{"formula": "reactant complex of the gas-phase ligand exchange Ni(CH2CHCH2)Cp + In(CH3)3 → Ni(CH3)Cp + In(CH2CHCH2)(CH3)2", "case": "spin-zero state", "xc": "ωB97X-D3(BJ)", "In–C separation for the bond created by the reaction [angstrom]": 3.44, "MBO(In–C) for the bond formed during the reaction": 0.00}
{"formula": "gas-phase ligand-exchange TS for In(CH3)3 + BBr3 → In(CH3)2Br + BBr2CH3", "case": "on the singlet surface", "xc": "ωB97X-D3(BJ)", "length of the breaking In–C bond [angstrom]": 2.23, "order of the breaking indium-carbon bond from Mayer analysis": 0.79, "length of the breaking B–Br bond [angstrom]": 1.97, "order of the breaking boron-bromine bond from Mayer analysis": 1.13, "interatomic distance R(In-Br) of the incipient bond [angstrom]": 2.83, "MBO of the forming In–Br bond": 0.24}
{"formula": "gaseous InMe2(iPr-amd)", "case": "name: (N,N'-diisopropylacetamidinato)dimethylindium", "xc": "ωB97X-D3(BJ)", "r(In-C) (center to ligand) [angstrom]": 2.145, "r(In-N) (center to ligand) [angstrom]": 2.217, "C-In-C bond angle [degrees]": 131, "C–In–N angle [degrees]": 111, "N-In-N bond angle [degrees]": 60}